single W atom adsorbed on Al(111) at a biaxial strain of −1.5%
functional: transition-state theory on r²SCAN+rVV10
remark: not checked against measurements; the adatom is metastable, as it's lower once it enters or rearranges the surface; the prefactor is assumed, and may be tenfold off
adatom hop rate per path along the easy diffusion direction at 25 °C: 5.6e+10 s⁻¹
adatom hop rate per path along the easy diffusion direction at 100 °C: 1.8e+11 s⁻¹

single Cl adatom on a WS<sub>2</sub> monolayer
functional: transition-state theory on PBEsol
remark: the same calculation in r2SCAN+rVV10 missed its lab check on barriers; the prefactor is assumed, and may be tenfold off
adatom hop rate per path along the easy diffusion direction at 25 °C: 3e+09 s⁻¹
adatom hop rate per path along the easy diffusion direction at 100 °C: 1.8e+10 s⁻¹
adatom hop rate per path along the easy diffusion direction at 250 °C: 1.4e+11 s⁻¹
adatom hop rate per path along the easy diffusion direction at 400 °C: 4.8e+11 s⁻¹

Hf_1 on Ni(100)
functional: transition-state theory on RPBE
remark: the same calculation in r2SCAN+rVV10 missed its lab check on barriers
adatom hop rate per path along the easy diffusion direction at 25 °C: 5.9 s⁻¹
adatom hop rate per path along the easy diffusion direction at 100 °C: 1200 s⁻¹
adatom hop rate per path along the easy diffusion direction at 250 °C: 500000 s⁻¹
adatom hop rate per path along the easy diffusion direction at 400 °C: 1.4e+07 s⁻¹

single W adatom on I-covered Pt(111) (θ_I = 0.25 ML)
functional: transition-state theory on r²SCAN+rVV10
remark: not checked against measurements; it has partly or wholly broken a bond of the surface; the program warned about an electronic state; the slab's magnetism may be an artefact; the added element's arrangement is assumed; the prefactor is assumed, and may be tenfold off
adatom hop rate per path along the easy diffusion direction at 25 °C: 1.6e+07 s⁻¹
adatom hop rate per path along the easy diffusion direction at 100 °C: 2.7e+08 s⁻¹
adatom hop rate per path along the easy diffusion direction at 250 °C: 7.2e+09 s⁻¹
adatom hop rate per path along the easy diffusion direction at 400 °C: 4.7e+10 s⁻¹